First-principles data

monoclinic Sc4N2Se3 in C2/m, no. 12, (010)-oriented surface, t_film = 7.3 Å by HSEsol → electron affinity 2.98 eV